DFT results

UCo3B2 [P6/mmm] by r²SCAN => R(450 nm) 57 %, R(550 nm) 56 %, R(633 nm) 58 %, R(650 nm) 58 %
monoclinic Cu₂PdTe₂Se [C2/m] by r²SCAN => R(450 nm) 38 %, R(550 nm) 60 %, R(633 nm) 60 %, R(650 nm) 60 %
orthorhombic CoGaGe [Pnma] by r²SCAN => R(450 nm) 43 %, R(550 nm) 44 %, R(633 nm) 47 %, R(650 nm) 47 %
cubic TiPd₂Zn [Fm3̄m] by r²SCAN => R(450 nm) 40 %, R(550 nm) 48 %, R(633 nm) 53 %, R(650 nm) 52 %
LaMg14Al [P-6m2] by r²SCAN => R(450 nm) 84 %, R(550 nm) 82 %, R(633 nm) 81 %, R(650 nm) 81 %
monoclinic MgAg₄Sb [C2/m] by r²SCAN => R(450 nm) 68 %, R(550 nm) 70 %, R(633 nm) 72 %, R(650 nm) 73 %
hexagonal TbCo₃B₂ [P6/mmm] by r²SCAN => R(450 nm) 47 %, R(550 nm) 53 %, R(633 nm) 55 %, R(650 nm) 55 %
orthorhombic Sr₂PdPtN₂ [Pmmm] by r²SCAN => R(450 nm) 24 %, R(550 nm) 27 %, R(633 nm) 34 %, R(650 nm) 38 %
cubic Zr₆Ni₇Al₁₆ [Fm3̄m] by r²SCAN => R(450 nm) 54 %, R(550 nm) 56 %, R(633 nm) 56 %, R(650 nm) 56 %
orthorhombic NiCuZn [Imm2] by r²SCAN => R(450 nm) 54 %, R(550 nm) 60 %, R(633 nm) 64 %, R(650 nm) 65 %
palladium cobaltate delafossite by r²SCAN+U => R(450 nm) 40 %, R(550 nm) 33 %, R(633 nm) 35 %, R(650 nm) 36 %
hexagonal LaSi₁₀ [P6₃/mmc] by r²SCAN => R(450 nm) 65 %, R(550 nm) 68 %, R(633 nm) 67 %, R(650 nm) 67 %